Compound  Space group  System  Method  Remark  Result
monoclinic BiIn₃S₄  No. 9  valence-band holes  r2SCAN + SOC  The undoped crystal's own electrons and holes change the coefficient by 10 μV/K or more up to 10¹⁸ per cm³ at 600 K and up to 10¹⁹ at 900 K, and the second set's often at heavier doping and lower temperature too. Those values, of which some even have their sign reversed, hang on the gap, and on giving electrons and holes the same relaxation time. r2SCAN usually makes a gap too narrow. HSE06 gives these bands a gap of 1.05 eV  Seebeck coefficient at 600 K (doping 1e+18 per cm³) 660 μV/K; Seebeck coefficient at 600 K (doping 1e+19 per cm³) 475 μV/K; Seebeck coefficient at 600 K (doping 1e+20 per cm³) 280 μV/K; Seebeck coefficient at 600 K (doping 1e+21 per cm³) 98 μV/K
orthorhombic B₃CsH₈  No. 63  valence-band holes  r2SCAN + SOC  -  Seebeck coefficient at 600 K (doping 1e+18 per cm³) 824 μV/K; Seebeck coefficient at 600 K (doping 1e+19 per cm³) 626 μV/K; Seebeck coefficient at 600 K (doping 1e+20 per cm³) 427 μV/K; Seebeck coefficient at 600 K (doping 1e+21 per cm³) 227 μV/K
δ-NOTa  -  n-type carriers  HSE06 + SOC  -  Seebeck coefficient at 600 K (doping 1e+18 per cm³) -508 μV/K; Seebeck coefficient at 600 K (doping 1e+19 per cm³) -312 μV/K; Seebeck coefficient at 600 K (doping 1e+20 per cm³) -134 μV/K
NASICON-type AgO₁₂P₃Ti₂  -  n-type carriers  HSE06 + SOC  The electrons are so heavy that they may hop rather than move in bands, which the calculation assumes  Seebeck coefficient at 600 K (doping 1e+18 per cm³) -822 μV/K; Seebeck coefficient at 600 K (doping 1e+19 per cm³) -623 μV/K; Seebeck coefficient at 600 K (doping 1e+20 per cm³) -426 μV/K; Seebeck coefficient at 600 K (doping 1e+21 per cm³) -234 μV/K
tetragonal CdGe₂MgP₄  No. 82  valence-band holes  r2SCAN + SOC  -  Seebeck coefficient at 600 K (doping 1e+18 per cm³) 627 μV/K; Seebeck coefficient at 600 K (doping 1e+19 per cm³) 431 μV/K; Seebeck coefficient at 600 K (doping 1e+20 per cm³) 252 μV/K; Seebeck coefficient at 600 K (doping 1e+21 per cm³) 114 μV/K
NASICON-type O₁₂P₃RbSn₂  -  n-type carriers  r2SCAN + SOC  -  Seebeck coefficient at 600 K (doping 1e+18 per cm³) -501 μV/K; Seebeck coefficient at 600 K (doping 1e+19 per cm³) -305 μV/K; Seebeck coefficient at 600 K (doping 1e+20 per cm³) -129 μV/K
tetragonal InPt₂SbZr₂  No. 122  n-type carriers  r2SCAN + SOC  The undoped crystal's own electrons and holes change the coefficient by 10 μV/K or more up to 10¹⁸ per cm³ at 900 K, and the second set's often at heavier doping and lower temperature too. Those values hang on the gap, and on giving electrons and holes the same relaxation time. HSE06 gives these bands a gap of 1.16 eV  Seebeck coefficient at 600 K (doping 1e+18 per cm³) -682 μV/K; Seebeck coefficient at 600 K (doping 1e+19 per cm³) -484 μV/K; Seebeck coefficient at 600 K (doping 1e+20 per cm³) -287 μV/K; Seebeck coefficient at 600 K (doping 1e+21 per cm³) -106 μV/K
rhombohedral GaPSZn  No. 160  n-type carriers  HSE06 + SOC  -  Seebeck coefficient at 600 K (doping 1e+18 per cm³) -573 μV/K; Seebeck coefficient at 600 K (doping 1e+19 per cm³) -377 μV/K; Seebeck coefficient at 600 K (doping 1e+20 per cm³) -195 μV/K; Seebeck coefficient at 600 K (doping 1e+21 per cm³) -83 μV/K
orthorhombic InS₃Sb  No. 62  n-type carriers  r2SCAN + SOC  -  Seebeck coefficient at 600 K (doping 1e+18 per cm³) -543 μV/K; Seebeck coefficient at 600 K (doping 1e+19 per cm³) -346 μV/K; Seebeck coefficient at 600 K (doping 1e+20 per cm³) -160 μV/K; Seebeck coefficient at 600 K (doping 1e+21 per cm³) -50 μV/K
monoclinic CdCu₂S₃SiTe  No. 8  valence-band holes  HSE06 + SOC  -  Seebeck coefficient at 600 K (doping 1e+18 per cm³) 682 μV/K; Seebeck coefficient at 600 K (doping 1e+19 per cm³) 484 μV/K; Seebeck coefficient at 600 K (doping 1e+20 per cm³) 289 μV/K; Seebeck coefficient at 600 K (doping 1e+21 per cm³) 116 μV/K
HoP5  P21/m  electrons  r2SCAN + SOC  The undoped crystal's own electrons and holes change the coefficient by 10 μV/K or more up to 10¹⁹ per cm³ at 600 K and up to 10¹⁹ at 900 K, and the second set's often at heavier doping and lower temperature too. Those values hang on the gap, and on giving electrons and holes the same relaxation time. r2SCAN usually makes a gap too narrow. In the DFT code and without spin-orbit coupling, HSE06 gives these bands a gap of 0.67 eV  Seebeck coefficient at 600 K (doping 1e+18 per cm³) -177 μV/K; Seebeck coefficient at 600 K (doping 1e+19 per cm³) -292 μV/K; Seebeck coefficient at 600 K (doping 1e+20 per cm³) -139 μV/K; Seebeck coefficient at 600 K (doping 1e+21 per cm³) -41 μV/K
rhombohedral H₆O₆Rb₃Sc  No. 167  n-type carriers  r2SCAN + SOC  -  Seebeck coefficient at 600 K (doping 1e+18 per cm³) -501 μV/K; Seebeck coefficient at 600 K (doping 1e+19 per cm³) -306 μV/K; Seebeck coefficient at 600 K (doping 1e+20 per cm³) -130 μV/K
cotunnite-type BaH₂  -  n-type carriers  HSE06 + SOC  -  Seebeck coefficient at 600 K (doping 1e+18 per cm³) -645 μV/K; Seebeck coefficient at 600 K (doping 1e+19 per cm³) -447 μV/K; Seebeck coefficient at 600 K (doping 1e+20 per cm³) -254 μV/K; Seebeck coefficient at 600 K (doping 1e+21 per cm³) -94 μV/K
GaAlSb2  P-4m2  electrons  HSE06 + SOC  -  Seebeck coefficient at 600 K (doping 1e+18 per cm³) -415 μV/K; Seebeck coefficient at 600 K (doping 1e+19 per cm³) -228 μV/K; Seebeck coefficient at 600 K (doping 1e+20 per cm³) -107 μV/K
monoclinic Ba₂GeP₂  No. 14  n-type carriers  r2SCAN + SOC  The undoped crystal's own electrons and holes change the coefficient by 10 μV/K or more up to 10¹⁸ per cm³ at 600 K and up to 10¹⁹ at 900 K, and the second set's often at heavier doping and lower temperature too. Those values hang on the gap, and on giving electrons and holes the same relaxation time. r2SCAN usually makes a gap too narrow. HSE06 gives these bands a gap of 0.94 eV  Seebeck coefficient at 600 K (doping 1e+18 per cm³) -591 μV/K; Seebeck coefficient at 600 K (doping 1e+19 per cm³) -414 μV/K; Seebeck coefficient at 600 K (doping 1e+20 per cm³) -223 μV/K; Seebeck coefficient at 600 K (doping 1e+21 per cm³) -62 μV/K
alarsite (AlAsO₄)  -  valence-band holes  r2SCAN + SOC  The holes are so heavy that they may hop rather than move in bands, which the calculation assumes  Seebeck coefficient at 600 K (doping 1e+18 per cm³) 859 μV/K; Seebeck coefficient at 600 K (doping 1e+19 per cm³) 661 μV/K; Seebeck coefficient at 600 K (doping 1e+20 per cm³) 462 μV/K; Seebeck coefficient at 600 K (doping 1e+21 per cm³) 265 μV/K
hexagonal FSY  No. 194  valence-band holes  HSE06 + SOC  -  Seebeck coefficient at 600 K (doping 1e+18 per cm³) 629 μV/K; Seebeck coefficient at 600 K (doping 1e+19 per cm³) 432 μV/K; Seebeck coefficient at 600 K (doping 1e+20 per cm³) 246 μV/K; Seebeck coefficient at 600 K (doping 1e+21 per cm³) 84 μV/K
hexagonal CdGaNd  No. 189  valence-band holes  HSE  -  Seebeck coefficient at 600 K (doping 1e+18 per cm³) -23 μV/K; Seebeck coefficient at 600 K (doping 1e+19 per cm³) -23 μV/K; Seebeck coefficient at 600 K (doping 1e+20 per cm³) -22 μV/K; Seebeck coefficient at 600 K (doping 1e+21 per cm³) 32 μV/K
MgCdTeSe  I212121  electrons  HSE06 + SOC  -  Seebeck coefficient at 600 K (doping 1e+18 per cm³) -361 μV/K; Seebeck coefficient at 600 K (doping 1e+19 per cm³) -176 μV/K; Seebeck coefficient at 600 K (doping 1e+20 per cm³) -56 μV/K
rhombohedral F₂La₂OSe  No. 166  n-type carriers  r2SCAN + SOC  -  Seebeck coefficient at 600 K (doping 1e+18 per cm³) -676 μV/K; Seebeck coefficient at 600 K (doping 1e+19 per cm³) -477 μV/K; Seebeck coefficient at 600 K (doping 1e+20 per cm³) -281 μV/K; Seebeck coefficient at 600 K (doping 1e+21 per cm³) -102 μV/K
trigonal C₂K₂Pd  No. 164  valence-band holes  r2SCAN + SOC  -  Seebeck coefficient at 600 K (doping 1e+18 per cm³) 773 μV/K; Seebeck coefficient at 600 K (doping 1e+19 per cm³) 575 μV/K; Seebeck coefficient at 600 K (doping 1e+20 per cm³) 376 μV/K; Seebeck coefficient at 600 K (doping 1e+21 per cm³) 178 μV/K
tetragonal NaPZn  No. 129  n-type carriers  r2SCAN + SOC  -  Seebeck coefficient at 600 K (doping 1e+18 per cm³) -501 μV/K; Seebeck coefficient at 600 K (doping 1e+19 per cm³) -305 μV/K; Seebeck coefficient at 600 K (doping 1e+20 per cm³) -125 μV/K
triclinic BBaF₆In  No. 1  n-type carriers  r2SCAN + SOC  -  Seebeck coefficient at 600 K (doping 1e+18 per cm³) -572 μV/K; Seebeck coefficient at 600 K (doping 1e+19 per cm³) -374 μV/K; Seebeck coefficient at 600 K (doping 1e+20 per cm³) -189 μV/K; Seebeck coefficient at 600 K (doping 1e+21 per cm³) -78 μV/K
beta-Li2TiO3  C2/c  electrons  HSE06 + SOC  -  Seebeck coefficient at 600 K (doping 1e+18 per cm³) -751 μV/K; Seebeck coefficient at 600 K (doping 1e+19 per cm³) -553 μV/K; Seebeck coefficient at 600 K (doping 1e+20 per cm³) -356 μV/K; Seebeck coefficient at 600 K (doping 1e+21 per cm³) -170 μV/K